Simulation summary

Calculations on the (110) surface of HfNb2Mo (space group P4/mmm) (6.8 Å film) with DFT (r2SCAN) yield a density of states within about 0.2 eV of the Fermi energy of 1.087 states/eV per atom.
Calculations on the (110) surface of Ta5W4Ru (space group P4/mmm) (9.0 Å film) with r2SCAN+SOC yield a density of states within about 0.2 eV of the Fermi energy of 0.759 states/eV per atom.
With HISS, we obtain for VFeSb (space group No. 194) a density of states within about 0.2 eV of the Fermi energy of 0.213 states/eV per atom and a spin polarisation near the Fermi level of 11.89 %.
Calculations on a (110)-oriented film of PtAuGa2 (ca. 9 Å thick, in the ordered crystal's own setting, outermost Ga sites occupied by Al) with DFT (PBEsol) yield a density of states within about 0.2 eV of the Fermi energy of 0.322 states/eV per atom.